Relaxed structures from a DFT study of these cases:
- C on O's site with added H near the interface of amorphous Al2O3 on β-Ga2O3(-201)
- C on O's site near the interface of amorphous Al2O3 on β-Ga2O3(-201)

They can include metastable forms and reference structures, such as a clean host or a free molecule. Learned potentials proposed many of the starting structures, and made any amorphous part.

A periodic cell (Al48CGa60HO161, charge +1), relaxed in r2SCAN:
271
Lattice="10.5862 0 0 0.3246 10.5813 0 0 0 25.3893" pbc="T T T"
Al 0.456 9.931 0.023
Ga 5.97 8.672 0.119
Ga 3.68 6.652 0.201
Ga 9.881 2.251 0.344
Ga 7.826 0.132 0.413
Ga 1.693 4.234 0.427
O 3.381 4.849 0.822
O 5.447 6.932 0.784
O 7.6 9.066 1.042
O 0.986 2.676 1.094
O 0.395 5.506 1.082
O 4.763 9.941 1.102
O 9.59 0.46 1.183
O 3.895 1.902 1.238
O 6.218 4.005 1.163
O 8.386 6.118 1.173
O 6.657 1.417 1.278
O 2.612 7.683 1.273
O 10.481 8.475 1.311
O 1.843 10.426 1.315
O 8.834 3.365 1.444
Ga 6.458 5.876 2.01
Ga 4.354 3.747 2.069
Ga 2.078 1.587 2.217
Ga 1.04 7.175 2.225
Ga 8.689 8.01 2.181
Ga 3.215 9.264 2.15
Ga 5.075 0.778 2.413
Ga 7.278 2.878 2.481
Ga 9.388 4.929 2.482
Ga 10.84 10.105 2.629
O 4.949 5.291 3.126
O 2.787 3.183 3.154
O 7.124 7.339 3.159
O 3.312 0.373 3.288
O 9.894 6.688 3.275
O 5.527 2.508 3.354
O 7.68 4.608 3.384
O 2.08 6.025 3.413
O 4.287 8.178 3.414
O 1.494 8.817 3.388
O 0.618 1.077 3.499
O 9.26 9.425 3.455
O 6.45 10.239 3.515
O 8.314 1.76 3.644
O 10.519 3.928 3.619
Ga 3.794 6.483 3.935
Ga 1.684 4.341 4.01
Ga 5.989 8.516 4.005
Ga 7.793 0.076 4.146
Ga 9.998 2.256 4.17
Ga 3.182 0.507 5.137
Ga 9.759 6.851 5.137
Ga 5.41 2.612 5.21
Ga 7.561 4.742 5.217
Ga 1.395 8.925 5.221
O 4.878 0.934 5.717
O 0.861 7.25 5.733
O 3.072 9.416 5.746
O 9.258 5.175 5.801
O 2.042 1.706 5.95
O 7.09 3.078 5.858
O 4.244 3.81 5.938
O 1.558 4.472 5.888
O 3.675 6.593 5.854
O 8.605 8.016 5.948
O 5.864 8.687 5.897
O 10.797 10.141 5.921
O 7.676 0.221 5.99
O 6.414 5.939 5.952
O 9.819 2.448 6.056
Ga 10.488 4.146 6.829
Ga 4.844 5.369 6.925
Ga 1.936 6.244 6.949
Ga 4.106 8.337 6.934
Ga 0.512 1.084 6.965
Ga 8.073 1.913 7.044
Ga 2.715 3.219 6.961
Ga 7.054 7.469 6.969
Ga 9.255 9.537 6.963
Ga 6.233 10.425 6.954
O 9.377 0.686 7.915
O 6.473 1.38 7.984
O 0.896 2.902 7.974
O 3.106 5.012 7.971
O 0.364 5.62 7.966
O 5.298 7.107 7.975
O 2.552 7.756 7.966
O 7.471 9.206 7.995
O 4.714 9.852 7.998
O 1.55 0.014 8.186
O 3.685 2.151 8.209
O 5.822 4.297 8.219
O 8.11 6.344 8.187
O 10.29 8.462 8.194
O 8.432 3.231 8.629
Ga 3.227 0.461 8.778
Ga 5.355 2.607 8.787
Ga 9.796 6.792 8.802
Ga 1.386 8.921 8.778
Ga 7.429 4.822 8.889
Ga 9.361 0.876 9.791
Ga 0.821 3.082 9.842
Ga 2.999 5.2 9.844
Ga 5.192 7.3 9.84
H 7.283 2.1 9.945
Ga 7.372 9.437 9.86
C 8.302 2.484 9.953
O 0.463 1.346 10.35
O 2.525 3.508 10.374
O 4.687 5.631 10.432
O 6.875 7.753 10.422
O 9.089 9.834 10.389
O 3.157 0.653 10.635
O 10.315 4.353 10.582
O 1.847 6.39 10.64
O 4.009 8.472 10.601
O 1.27 9.106 10.628
O 5.885 0.061 10.653
O 5.281 2.775 10.664
O 7.409 5.03 10.721
O 9.674 7.026 10.652
Ga 8.729 3.704 11.514
Ga 1.388 0.302 11.643
Ga 4.636 9.985 11.618
Ga 3.492 2.469 11.662
Ga 5.695 4.599 11.738
Ga 0.285 5.826 11.694
Ga 7.889 6.69 11.733
Ga 2.467 7.898 11.661
Ga 10.105 8.765 11.653
Ga 6.277 1.567 11.861
O 1.979 1.854 12.64
O 10.719 10.325 12.611
O 7.557 0.508 12.744
O 9.717 2.614 12.747
O 6.904 3.265 12.697
O 4.129 3.997 12.663
O 9.127 5.445 12.743
O 8.542 8.233 12.66
O 2.88 9.629 12.67
O 4.657 1.195 12.78
O 1.317 4.719 12.845
O 6.328 6.113 12.756
O 0.691 7.565 12.783
O 5.695 8.958 12.832
O 3.473 6.883 12.947
Ga 9.247 0.95 13.338
Ga 0.806 3.051 13.379
Ga 7.383 9.413 13.405
Ga 2.974 5.192 13.473
Ga 5.16 7.326 13.489
Al 2.773 9.747 14.445
Al 6.884 3.39 14.52
Al 4.636 1.215 14.593
Al 9.133 5.519 14.569
Al 0.553 7.663 14.606
O 4.429 10.148 14.949
O 6.29 1.763 14.961
O 8.542 3.894 15.027
O 1.28 0.274 15.134
O 10.767 5.991 15.102
O 9.076 1.006 15.164
O 0.712 2.941 15.201
O 5.662 4.535 15.192
O 2.154 8.253 15.166
O 7.26 9.534 15.239
O 2.879 5.078 15.276
O 8.007 6.7 15.297
O 5.327 7.394 15.329
O 3.501 2.333 15.377
O 9.974 8.779 15.393
Al 6.432 6.075 15.899
Al 1.823 1.742 16.018
Al 7.294 0.705 16.115
Al 4.051 3.92 16.108
Al 9.624 2.768 16.198
Al 5.549 9.073 16.177
Al 10.489 10.38 16.166
Al 1.347 5.18 16.45
Al 8.453 8.308 16.422
O 5.612 0.171 17.031
O 7.95 2.305 17.016
Al 2.328 8.332 16.979
O 0.096 1.405 17.112
O 10.463 4.197 17.177
O 8.709 10.242 17.233
O 1.487 6.802 17.342
O 6.75 8.125 17.336
O 3.939 9.066 17.271
O 2.632 4.188 17.434
O 6.926 5.267 17.378
O 1.024 9.486 17.445
O 2.585 1.055 17.549
O 5.084 3.533 17.66
O 9.3 7.205 17.696
Al 4.073 0.161 17.92
Al 6.964 3.418 18.079
Al 1.056 0.45 18.29
Al 8.206 5.948 18.355
Al 3.798 4.12 18.726
Al 0.313 7.422 18.691
Al 7.786 0.53 18.834
Al 10.207 4.104 18.913
O 8.452 4.256 18.975
O 6.622 1.914 19.149
Al 6.62 8.272 19.115
O 10.69 5.746 19.552
O 2.097 7.909 19.616
O 4.367 0.444 19.666
O 4.167 5.563 19.662
O 7.477 6.806 19.716
O 4.918 8.338 19.716
O 7.537 9.632 19.716
O 9.141 0.688 19.893
O 0.457 2.869 19.85
O 10.293 8.585 19.923
O 1.161 0.174 19.956
O 3.484 2.935 19.997
Al 3.6 7.176 20.116
Al 5.215 2.063 20.274
Al 1.934 3.06 20.813
Al 1.227 9.104 20.845
Al 4.408 9.713 20.796
Al 10.523 1.272 20.906
Al 9.052 9.598 20.873
O 5.812 3.715 20.965
Al 5.025 5.294 21.335
Al 0.322 5.814 21.302
Al 7.983 6.488 21.39
O 1.659 4.651 21.664
O 9.238 5.231 21.84
O 4.079 6.856 21.804
O 2.907 9.422 21.767
O 8.641 8.024 21.926
O 10.597 10.235 21.925
O 5.398 1.469 21.973
O 1.566 1.818 21.952
O 0.901 7.316 22
O 6.403 6.234 22.072
O 5.533 9.313 22.092
O 9.493 2.205 22.243
O 8.141 10.543 22.323
Al 6.156 0.063 22.746
Al 5.605 3.13 22.758
O 4.288 4.402 22.765
Al 5.478 7.633 22.823
Al 8.889 3.732 22.899
Al 9.259 0.64 23.214
Al 2.645 4.75 23.162
O 7.19 3.697 23.491
Al 3.099 9.398 23.555
Al 1.736 1.708 23.673
Al 0.973 7.36 23.731
Al 8.621 8.281 23.674
O 6.913 7.952 23.994
O 3.052 0.52 24.103
O 2.059 3.395 24.147
O 2.182 6.114 24.22
O 9.861 7.031 24.245
O 4.262 8.143 24.192
O 1.521 8.942 24.265
O 0.235 1.02 24.364
O 5.269 2.411 24.408
O 9.745 4.131 24.424
O 9.406 9.72 24.408
O 6.205 10.492 24.507
O 8.257 1.669 24.689
Al 4.489 0.962 25.139
Al 6.819 2.871 25.137
Al 9.581 5.649 25.301

A periodic cell (Al48CGa60HO161, charge +2, net moment 1 μB), relaxed in r2SCAN:
271
Lattice="10.5862 0 0 0.3246 10.5813 0 0 0 25.3893" pbc="T T T"
Al 0.477 9.924 0.009
Ga 5.988 8.663 0.11
Ga 3.702 6.638 0.179
Ga 9.908 2.243 0.329
Ga 7.851 0.118 0.405
Ga 1.718 4.219 0.416
O 3.406 4.837 0.811
O 5.467 6.92 0.773
O 7.614 9.058 1.048
O 1.013 2.663 1.091
O 6.251 3.986 1.147
O 0.419 5.494 1.066
O 4.785 9.924 1.098
O 9.614 0.449 1.181
O 3.917 1.887 1.226
O 8.41 6.096 1.154
O 6.682 1.395 1.281
O 2.633 7.665 1.252
O 10.505 8.464 1.299
O 1.874 10.41 1.3
O 8.876 3.339 1.457
Ga 6.485 5.853 1.976
Ga 4.376 3.735 2.053
Ga 3.236 9.243 2.127
Ga 2.117 1.571 2.199
Ga 1.069 7.151 2.2
Ga 8.723 7.987 2.153
Ga 5.101 0.759 2.389
Ga 7.305 2.863 2.463
Ga 9.417 4.919 2.463
Ga 10.875 10.081 2.61
O 4.984 5.27 3.115
O 7.164 7.304 3.135
O 2.822 3.166 3.152
O 3.357 0.361 3.291
O 5.551 2.489 3.34
O 9.922 6.677 3.257
O 7.712 4.583 3.375
O 2.104 6.016 3.408
O 4.301 8.16 3.397
O 1.53 8.795 3.368
O 0.669 1.049 3.48
O 9.292 9.404 3.452
O 6.456 10.229 3.533
O 10.556 3.936 3.606
O 8.334 1.755 3.661
Ga 3.821 6.461 3.916
Ga 6.015 8.479 3.931
Ga 1.722 4.331 4.002
Ga 7.819 0.058 4.098
Ga 10.05 2.248 4.081
Ga 3.236 0.498 5.133
Ga 9.783 6.841 5.114
Ga 5.417 2.621 5.175
Ga 7.592 4.728 5.199
Ga 1.438 8.901 5.193
O 0.876 7.245 5.745
O 4.934 0.949 5.792
O 9.278 5.173 5.815
O 3.692 6.584 5.848
O 5.885 8.619 5.841
O 3.104 9.413 5.754
O 7.087 3.067 5.87
O 4.275 3.809 5.946
O 1.588 4.468 5.887
O 8.631 8.016 5.945
O 10.841 10.12 5.895
O 7.647 0.24 5.98
O 2.109 1.698 5.962
O 9.898 2.432 5.978
O 6.448 5.914 5.953
Ga 8.225 1.901 6.81
Ga 10.521 4.141 6.819
Ga 6.247 10.247 6.792
Ga 0.587 1.055 6.938
Ga 4.869 5.371 6.916
Ga 1.955 6.227 6.943
Ga 4.104 8.301 6.926
Ga 9.316 9.508 6.945
Ga 2.747 3.221 6.97
Ga 7.09 7.429 6.95
O 9.428 0.668 7.83
O 0.91 2.89 7.975
O 3.131 4.992 7.973
O 0.397 5.597 8.008
O 5.316 7.11 7.96
O 2.576 7.736 7.983
O 7.476 9.25 7.968
O 4.783 9.848 7.979
O 1.598 0.024 8.211
O 3.782 2.136 8.2
O 8.145 6.387 8.21
O 10.32 8.476 8.215
O 5.87 4.357 8.253
O 6.899 1.676 8.483
O 8.529 3.272 8.486
Ga 3.293 0.45 8.782
Ga 9.843 6.804 8.814
Ga 1.427 8.926 8.784
Ga 5.34 2.727 8.874
Ga 7.508 4.849 8.885
C 7.933 2.251 9.321
Ga 9.279 0.843 9.698
Ga 0.728 3.107 9.843
Ga 2.952 5.198 9.836
Ga 5.136 7.298 9.819
Ga 7.299 9.447 9.839
H 7.445 2.747 10.163
O 0.297 1.387 10.369
O 2.454 3.508 10.377
O 4.648 5.627 10.431
O 6.833 7.743 10.392
O 9.02 9.84 10.378
O 3.109 0.676 10.636
O 1.801 6.396 10.635
O 3.961 8.481 10.588
O 1.231 9.125 10.633
O 5.822 0.074 10.659
O 5.288 2.811 10.737
O 10.157 4.298 10.677
O 9.637 7.022 10.673
O 7.443 4.926 10.75
Ga 1.322 0.31 11.612
Ga 4.575 9.985 11.635
Ga 3.429 2.475 11.684
Ga 5.632 4.612 11.75
Ga 0.273 5.856 11.698
Ga 7.831 6.759 11.721
Ga 2.428 7.912 11.676
Ga 10.063 8.783 11.652
Ga 6.22 1.54 11.907
Ga 8.686 3.951 11.919
O 1.909 1.849 12.623
O 10.678 10.326 12.614
O 9.662 2.593 12.738
O 6.945 3.29 12.734
O 4.081 4 12.683
O 6.296 6.127 12.724
O 8.499 8.263 12.658
O 2.842 9.641 12.669
O 7.515 0.505 12.754
O 4.602 1.213 12.804
O 1.264 4.72 12.85
O 9.093 5.547 12.845
O 0.662 7.576 12.79
O 5.657 8.951 12.826
O 3.439 6.879 12.943
Ga 9.202 0.927 13.36
Ga 0.766 3.044 13.388
Ga 7.332 9.416 13.432
Ga 2.923 5.2 13.491
Ga 5.12 7.325 13.504
Al 2.741 9.766 14.448
Al 4.599 1.227 14.625
Al 6.866 3.41 14.593
Al 0.534 7.692 14.621
Al 9.115 5.577 14.68
O 4.397 10.156 14.948
O 6.257 1.778 14.959
O 8.539 3.927 15.027
O 1.247 0.293 15.134
O 10.76 6.025 15.133
O 9.044 1.015 15.174
O 0.673 2.944 15.199
O 5.642 4.569 15.213
O 2.133 8.273 15.175
O 2.849 5.091 15.289
O 7.967 6.744 15.34
O 5.289 7.412 15.338
O 7.222 9.552 15.256
O 3.465 2.354 15.387
O 9.942 8.8 15.4
Al 1.791 1.755 16.03
Al 6.394 6.119 15.955
Al 7.254 0.725 16.136
Al 4.024 3.936 16.127
Al 9.605 2.783 16.211
Al 5.512 9.092 16.191
Al 10.467 10.395 16.175
Al 1.339 5.207 16.478
Al 8.426 8.336 16.455
O 5.571 0.198 17.022
O 7.911 2.348 16.979
Al 2.306 8.354 16.997
O 0.065 1.423 17.119
O 10.451 4.213 17.179
O 8.672 10.258 17.247
O 6.714 8.131 17.347
O 3.915 9.087 17.28
O 6.916 5.275 17.401
O 1.472 6.822 17.352
O 0.999 9.51 17.445
O 2.622 4.209 17.45
O 2.554 1.073 17.557
O 5.071 3.536 17.663
O 9.283 7.215 17.707
Al 4.042 0.181 17.931
Al 6.95 3.425 18.095
Al 1.026 0.469 18.304
Al 8.207 5.946 18.376
Al 3.794 4.126 18.739
Al 0.303 7.421 18.705
Al 7.775 0.513 18.867
Al 10.203 4.098 18.921
O 8.448 4.248 18.98
O 6.623 1.905 19.142
Al 6.605 8.263 19.133
O 10.679 5.744 19.553
O 2.092 7.91 19.613
O 4.361 0.447 19.669
O 4.167 5.569 19.664
O 7.469 6.801 19.728
O 4.906 8.338 19.72
O 7.53 9.618 19.733
O 0.461 2.858 19.84
O 9.147 0.677 19.894
O 10.29 8.584 19.928
O 1.164 0.167 19.961
O 3.484 2.932 19.998
Al 3.591 7.177 20.127
Al 5.213 2.061 20.271
Al 1.934 3.053 20.809
Al 1.229 9.098 20.85
Al 4.407 9.713 20.799
Al 10.529 1.262 20.913
O 5.817 3.713 20.948
Al 9.057 9.584 20.885
Al 5.03 5.292 21.332
Al 0.325 5.809 21.303
Al 7.986 6.478 21.399
O 1.661 4.644 21.657
O 9.244 5.222 21.841
O 4.082 6.85 21.809
O 2.911 9.414 21.765
O 1.569 1.81 21.947
O 8.651 8.012 21.928
O 10.603 10.225 21.929
O 5.409 1.464 21.966
O 0.911 7.311 21.993
O 6.407 6.224 22.078
O 5.537 9.308 22.09
O 9.501 2.193 22.237
O 8.15 10.534 22.322
Al 6.165 0.056 22.741
Al 5.615 3.125 22.746
O 4.297 4.391 22.756
Al 5.486 7.628 22.821
Al 8.901 3.72 22.89
Al 9.266 0.632 23.212
Al 2.655 4.741 23.15
O 7.202 3.686 23.476
Al 3.113 9.388 23.551
Al 1.75 1.698 23.665
Al 0.991 7.352 23.725
Al 8.636 8.27 23.674
O 6.928 7.946 23.99
O 3.066 0.511 24.094
O 2.074 3.385 24.137
O 2.197 6.104 24.21
O 9.879 7.021 24.237
O 4.277 8.136 24.19
O 1.535 8.933 24.257
O 0.25 1.012 24.359
O 5.283 2.403 24.398
O 9.758 4.108 24.419
O 9.417 9.711 24.408
O 6.219 10.485 24.502
O 8.272 1.66 24.685
Al 4.503 0.955 25.12
Al 6.837 2.859 25.114
Al 9.605 5.633 25.282

A periodic cell (Al48CGa60HO161, charge -3), relaxed in r2SCAN:
271
Lattice="10.5862 0 0 0.3246 10.5813 0 0 0 25.3893" pbc="T T T"
Al 0.461 9.928 0.024
Ga 5.966 8.683 0.116
Ga 3.686 6.642 0.223
Ga 9.873 2.243 0.344
Ga 7.824 0.15 0.408
Ga 1.693 4.222 0.458
O 5.457 6.938 0.748
O 3.39 4.84 0.782
O 0.411 5.514 1.034
O 7.616 9.07 0.99
O 0.984 2.647 1.051
O 6.203 4.021 1.137
O 8.394 6.135 1.126
O 4.766 9.957 1.064
O 9.587 0.467 1.15
O 6.653 1.444 1.222
O 3.881 1.904 1.216
O 2.605 7.699 1.241
O 8.788 3.392 1.349
O 10.495 8.5 1.27
O 1.845 10.426 1.282
Ga 6.456 5.882 2.012
Ga 4.343 3.758 2.082
Ga 2.078 1.595 2.223
Ga 1.044 7.188 2.234
Ga 8.691 8.022 2.17
Ga 3.211 9.269 2.158
Ga 5.058 0.791 2.421
Ga 7.266 2.9 2.479
Ga 9.375 4.953 2.468
Ga 10.843 10.11 2.623
O 2.753 3.213 3.125
O 4.938 5.309 3.102
O 7.121 7.361 3.123
O 9.9 6.723 3.228
O 3.309 0.375 3.276
O 5.502 2.52 3.314
O 7.665 4.639 3.335
O 2.083 6.026 3.396
O 4.292 8.178 3.385
O 1.496 8.828 3.381
O 9.255 9.446 3.42
O 0.627 1.077 3.459
O 10.529 3.918 3.523
O 6.462 10.241 3.47
O 8.338 1.753 3.553
Ga 3.791 6.489 3.972
Ga 5.988 8.524 4.02
Ga 10.012 2.263 4.149
Ga 1.662 4.359 4.071
Ga 7.792 0.097 4.151
Ga 3.177 0.523 5.149
Ga 9.75 6.899 5.118
Ga 5.37 2.649 5.192
Ga 7.559 4.777 5.203
Ga 1.383 8.95 5.236
O 4.888 0.948 5.683
O 7.079 3.077 5.711
O 9.275 5.213 5.691
O 0.858 7.27 5.721
O 3.073 9.422 5.733
O 2.043 1.722 5.948
O 4.214 3.844 5.94
O 1.484 4.492 5.935
O 6.406 5.971 5.942
O 3.662 6.609 5.877
O 8.601 8.074 5.931
O 5.855 8.716 5.901
O 10.789 10.169 5.937
O 7.678 0.267 5.983
O 9.863 2.397 5.986
Ga 4.849 5.386 6.948
Ga 0.49 1.129 6.978
Ga 8.1 2.032 7.006
Ga 2.661 3.253 6.973
Ga 10.282 4.156 6.981
Ga 1.895 6.237 6.97
Ga 7.054 7.504 6.958
Ga 4.094 8.354 6.956
Ga 9.238 9.6 6.977
Ga 6.242 10.488 6.968
O 6.494 1.475 7.949
O 9.337 0.752 7.97
O 0.898 2.9 7.997
O 8.701 3.623 7.957
O 3.101 5.018 8.001
O 0.346 5.667 8.009
O 5.282 7.127 7.991
O 2.53 7.776 7.975
O 7.461 9.246 7.99
O 4.706 9.894 7.983
O 1.544 0.052 8.199
O 3.69 2.19 8.21
O 5.88 4.336 8.225
O 8.086 6.454 8.219
O 10.282 8.519 8.201
Ga 3.229 0.502 8.777
Ga 5.365 2.663 8.8
Ga 7.564 4.799 8.819
Ga 9.783 6.857 8.809
Ga 1.381 8.961 8.785
H 7.57 2.582 9.635
Ga 9.22 0.879 9.859
Ga 0.773 3.026 9.859
Ga 2.98 5.14 9.87
Ga 5.18 7.244 9.858
Ga 7.368 9.361 9.854
O 0.373 1.31 10.4
O 2.465 3.47 10.44
O 9.081 9.734 10.407
C 7.991 2.147 10.532
O 4.659 5.593 10.486
O 6.858 7.698 10.459
O 3.121 0.626 10.645
O 10.256 4.262 10.649
O 4.004 8.42 10.648
O 6.15 10.509 10.614
O 5.199 2.802 10.664
O 7.445 4.98 10.689
O 1.834 6.329 10.697
O 9.676 6.986 10.682
O 1.265 9.079 10.654
Ga 1.363 0.273 11.64
Ga 6.497 1.49 11.579
Ga 8.666 3.617 11.61
Ga 4.636 9.97 11.627
Ga 3.533 2.416 11.668
Ga 0.257 5.755 11.694
Ga 7.885 6.623 11.723
Ga 2.456 7.863 11.665
Ga 10.088 8.722 11.677
Ga 5.702 4.525 11.75
O 4.747 1.169 12.718
O 2.004 1.796 12.688
O 4.112 3.955 12.722
O 8.535 8.156 12.708
O 2.876 9.609 12.691
O 10.708 10.282 12.66
O 6.883 3.386 12.814
O 9.123 5.418 12.797
O 6.317 6.088 12.759
O 0.687 7.538 12.807
O 7.498 0.444 12.903
O 9.711 2.6 12.906
O 1.282 4.693 12.909
O 5.658 8.93 12.889
O 3.438 6.865 13
Ga 9.207 0.908 13.34
Ga 0.83 2.998 13.401
Ga 7.364 9.34 13.415
Ga 2.959 5.158 13.47
Ga 5.145 7.278 13.482
Al 2.793 9.743 14.446
Al 4.676 1.229 14.502
Al 6.869 3.406 14.56
Al 9.13 5.49 14.599
Al 0.56 7.643 14.599
O 4.443 10.181 14.979
O 6.288 1.779 15.051
O 8.529 3.883 15.143
O 10.762 5.983 15.147
O 1.294 0.248 15.174
O 9.084 0.993 15.203
O 2.16 8.246 15.175
O 0.751 2.93 15.25
O 5.647 4.547 15.264
O 2.872 5.063 15.293
O 8.01 6.676 15.348
O 5.319 7.385 15.345
O 7.262 9.486 15.274
O 3.532 2.316 15.374
O 9.991 8.756 15.41
Al 6.422 6.086 15.944
Al 1.867 1.724 16.014
Al 7.318 0.665 16.103
Al 4.058 3.908 16.107
Al 9.644 2.729 16.219
Al 5.565 9.062 16.168
Al 10.5 10.36 16.172
Al 1.352 5.155 16.444
Al 8.46 8.296 16.421
Al 2.341 8.311 16.967
O 5.658 0.118 17.095
O 0.104 1.375 17.142
O 7.984 2.224 17.128
O 10.477 4.179 17.203
O 8.734 10.191 17.233
O 6.751 8.074 17.348
O 3.944 9.052 17.274
O 2.64 4.169 17.45
O 6.915 5.253 17.424
O 1.512 6.782 17.358
O 1.037 9.451 17.467
O 2.605 1.041 17.557
O 5.089 3.503 17.69
O 9.313 7.195 17.712
Al 4.093 0.144 17.916
Al 6.969 3.406 18.109
Al 1.076 0.425 18.288
Al 8.206 5.953 18.368
Al 3.805 4.114 18.733
Al 0.329 7.433 18.684
Al 7.806 0.573 18.786
Al 10.217 4.115 18.928
O 8.464 4.266 19
Al 6.634 8.292 19.111
O 6.622 1.923 19.193
O 10.712 5.756 19.56
O 2.106 7.914 19.626
O 4.359 0.453 19.666
O 4.173 5.569 19.654
O 7.484 6.825 19.725
O 4.926 8.35 19.7
O 7.553 9.657 19.689
O 9.158 0.703 19.864
O 0.467 2.884 19.863
O 10.299 8.595 19.916
O 1.176 0.175 19.957
O 3.481 2.945 20.015
Al 3.614 7.185 20.104
Al 5.206 2.073 20.28
Al 1.935 3.077 20.833
Al 4.414 9.72 20.792
Al 10.53 1.28 20.898
Al 1.228 9.106 20.856
Al 9.054 9.626 20.854
O 5.811 3.729 20.963
Al 5.029 5.306 21.338
Al 0.328 5.833 21.308
Al 7.988 6.512 21.396
O 1.665 4.669 21.671
O 9.238 5.249 21.819
O 4.096 6.873 21.784
O 2.921 9.434 21.763
O 8.643 8.05 21.92
O 10.598 10.248 21.904
O 5.387 1.482 21.969
O 1.571 1.824 21.956
O 0.902 7.344 21.989
O 5.571 9.321 22.05
O 6.408 6.244 22.068
O 9.496 2.218 22.212
O 7.822 0.001 22.281
Al 6.167 0.078 22.731
Al 5.608 3.139 22.767
O 4.287 4.413 22.755
Al 5.486 7.657 22.821
Al 8.889 3.738 22.883
Al 9.257 0.656 23.212
Al 2.648 4.758 23.181
O 7.195 3.706 23.474
Al 3.105 9.42 23.559
Al 1.74 1.718 23.685
Al 0.982 7.375 23.729
Al 8.629 8.282 23.681
O 6.919 7.964 23.972
O 3.065 0.539 24.085
O 2.066 3.402 24.142
O 2.199 6.147 24.179
O 9.869 7.033 24.216
O 4.28 8.185 24.154
O 1.523 8.962 24.235
O 0.236 1.02 24.333
O 5.281 2.418 24.398
O 9.766 4.156 24.365
O 9.417 9.725 24.37
O 6.207 10.501 24.473
O 8.265 1.661 24.636
Al 4.504 0.965 25.147
Al 6.832 2.88 25.157
Al 9.592 5.646 25.282
